Calculated properties

CdGePAs (R3m), -2% uniaxial strain along [0001] by GGA-PBEsol => density of electronic states g(E) within roughly 0.2 eV on either side of the Fermi level 0.337 states/eV per atom, strain energy 2.653 meV per atom, uniaxial stress (+ tensile, − compressive) -1.746 GPa
AlPO₄ (I4̄, No. 82), under biaxial strain of -2.25% in the (001) plane, other dimensions fixed by r²SCAN (remark: without LO-TO splitting) => highest Γ-point phonon frequency 1110 1/cm
L12 NbRu₃, -2.4% (001) biaxial strain by CHGNet 0.3.0 (machine-learned potential) => V/N 15 Å^3/atom
Ti₂Ru₄RhAl₃ (P4mm, No. 99) by SCAN => calculated E_gap 0.0 eV